{"compound": "hydroxyl-terminated α-Al2O3(0001) at a bridging OH coverage of 15.3 nm⁻²", "system": "Br atom (no bond to the surface; accepting 3 H bonds from O) of reacted HBr (split into Br (with no bond to the surface) and H (on O)), adsorbed at an areal density of 0.73/nm²", "method": "r2SCAN on r2SCAN+rVV10 geometries", "remark": "other products may be lower", "ground-state partial charge on Br from Bader analysis [e]": -0.73, "Br Bader charge (core-hole state, incl. hole charge) [e]": 0.08, "increase in the adsorbate's Bader electron population with the core hole (an overestimate of the charge transfer)": 0.18}